1. coherently strained Al$_{0.25}$Ga$_{0.75}$As on GaAs(001), As atom (bonded to 3 Ga at 2.43 to 2.44 Å and 1 Al at 2.44 Å; 2.8 Å from the defect's centre; 5.0 Å into the Al0.25Ga0.75As from the interface) at interstitial H (charge -1; 4.8 Å into the Al0.25Ga0.75As from the interface) in a stack: HSE06 (remark: one small model of the interface; the alloy is an ordered stand-in) IAO partial charge on As in the ground state -0.15 e
2. overlayer of Al$_2$O$_3$ on (001)-oriented In$_{0.5}$Ga$_{0.5}$As terminated by arsenic atoms, As atom (bonded to 1 Ga at 2.42 Å, 1 Al at 2.47 Å and 1 In at 2.66 Å; 5.5 Å from the defect's centre; 1.0 Å into the In0.5Ga0.5As from the interface) at a regular As-As bond with added 2 H (charge 0; 1.2 Å into the In0.5Ga0.5As from the interface) in a stack: HSE06 (remark: one small model of the interface; the alloy is an ordered stand-in; atoms move off their sites) IAO partial charge on As in the ground state -0.38 e
3. overlayer of Al$_2$O$_3$ on (001)-oriented GaAs terminated by arsenic atoms, As atom (bonded to 2 Ga at 2.39 to 2.48 Å and 1 Al at 2.56 Å; 4.8 Å from the defect's centre; 0.7 Å into the GaAs from the interface) at an As dangling bond (backed by two Ga and one Al) (charge -1; 0.7 Å into the GaAs from the interface) in a stack: HSE06 (remark: one small model of the interface) IAO partial charge on As in the ground state -0.33 e